Calculated properties

ZnPSeS2 in C2/m was studied in r2SCAN+rVV10, where its electron effective mass equals 0.29 m_0.

Within r²SCAN, rhombohedral Li₃Tl(NO₃)₄ in R32 is found to have an electron effective mass of 8.50 m_0.

orthorhombic CsKHfO₃ in Cmcm was studied in r²SCAN, where its electron effective mass equals 0.46 m_0.

Within r2SCAN+rVV10, rhombohedral HfHTeBr in R3m is found to have an electron effective mass of 0.66 m_0.